First-principles data

When Sc2 Zn1 Zr1 [P4/mmm, tetragonal] is calculated with PBEsol (remark: without LO-TO splitting), the maximum zone-center phonon frequency (no LO-TO splitting) is 208 cm^-1.
We ran MACE-MPA-0 (machine-learned potential) on ordered Ta0.5Nb1.5TiC3 [C2/m, monoclinic] (remark: without LO-TO splitting) and found that its maximum zone-center phonon frequency (no LO-TO splitting) is 700 cm^-1.
We ran PBEsol on ordered In0.2Ga0.8As0.2Sb0.8 [R3m, rhombohedral] (remark: without LO-TO splitting) and found that its maximum zone-center phonon frequency (no LO-TO splitting) is 242 cm^-1.
When Fe1 Hf4 Pt1 [P4/mcc, tetragonal] is calculated with PET-OMat-S (machine-learned potential) (remark: without LO-TO splitting), the maximum zone-center phonon frequency (no LO-TO splitting) is 278 cm^-1.